Calculated properties

## amorphous form of InGaZnO4, Ga atom (bonded to 4 O; 3.96 Å from the defect) at an O vacancy holding one H (charge -1; as H on metal; the missing O was bonded to 1 In and 3 Zn; nearest metals Zn at 1.7 Å, Zn at 1.9 Å, Zn at 2.6 Å, In at 3.1 Å and Ga at 3.3 Å)
r2SCAN results
remark: not checked against measurements; a learned potential made the glass; metals trap two of the electrons, and in HSE06 such forms are almost never as stable as charge +1; without the cell's charged background, about 0.2 eV higher per unit of positive charge; with the core hole its sign may differ
initial-state contribution to the Ga 1s binding energy shift from the average over Ga atoms in the defect-free film: -0.30 eV
defect-induced initial-state shift in the Ga 1s binding energy of the same atom: 0.26 eV